Q: What does r2SCAN + SOC give for holes in HfOS (P213)?
A: The Seebeck coefficient α for a doping density of 1e+18/cm³ at 600 K is 651 μV K⁻¹, the Seebeck coefficient α for a doping density of 1e+19/cm³ at 600 K is 454 μV K⁻¹, the Seebeck coefficient α for a doping density of 1e+20/cm³ at 600 K is 262 μV K⁻¹ and the Seebeck coefficient α for a doping density of 1e+21/cm³ at 600 K is 114 μV K⁻¹.